Computed values

| crystal | case | functional | remark | interfacial O–W contact density (O in the film, W in the electrode) [per nm²] | minimum O(film)–W(electrode) interatomic distance d_min [Å] | ⟨d⟩ of O(film)–W(electrode) contacts [Å] | interfacial Sn–W contact density (Sn in the film, W in the electrode) [per nm²] | minimum Sn(film)–W(electrode) interatomic distance d_min [Å] | ⟨d⟩ of Sn(film)–W(electrode) contacts [Å] |
|---|---|---|---|---|---|---|---|---|---|
| short-circuited W(110)/Pca2_1-Hf0.5Zr0.5O2(001)/W(110) heterostructure | 8 cation planes thick, ordered alloy, bcc W strained to fit the film, single domain, polarization counted from cubic fluorite, with Sn in place of all the outermost cations at its top interface, polarized away from the top interface, at the interface that the polarization points away from | r2SCAN+rVV10 | not checked against measurements; an interface reacted | 21.5 | 1.98 | 2.09 | 13.9 | 2.81 | 3.16 |